Computed values

rev-vdW-DF2 gives NH3* dissociation into NH2* + H* on the Mo(110) surface at an acac coverage of 2.3 nm⁻² (1.75 nm² cell, acac: acetylacetonate) (remark: the layer has a lower arrangement that the search missed) a breaking N-H bond distance at the TS of 1.32 Å, a ν_imag of the transition state (magnitude, slab frozen) of 1216 cm-1, a net Bader charge of the adsorbate at the transition state of -0.30 e and a ZPE correction to E_a,fwd of -0.21 eV.
rev-vdW-DF2 gives the reaction NH* → H* + N* on Al/Cu-terminated θ-CuAl2(101) a breaking N-H bond distance at the TS of 1.63 Å, a ν_imag of the transition state (magnitude, slab frozen) of 1077 cm-1, a net Bader charge of the adsorbate at the transition state of -2.30 e and a ZPE correction to E_a,fwd of -0.20 eV.
rev-vdW-DF2 predicts that CH2NH(a) → CH2N(a) + H(a) on RuAl(110)-Al/Ru has a breaking N-H bond distance at the TS of 1.36 Å, a ν_imag of the transition state (magnitude, slab frozen) of 1074 cm-1, a net Bader charge of the adsorbate at the transition state of -0.83 e and a ZPE correction to E_a,fwd of -0.12 eV.
rev-vdW-DF2 gives N2H4* dissociation into NH2NH* + H* on the Ir(111) surface at an acac coverage of 1.9 nm⁻² (1.61 nm² cell, acac: acetylacetonate) a breaking N-H bond distance at the TS of 1.45 Å, a ν_imag of the transition state (magnitude, slab frozen) of 1097 cm-1, a net Bader charge of the adsorbate at the transition state of 0.05 e and a ZPE correction to E_a,fwd of -0.20 eV.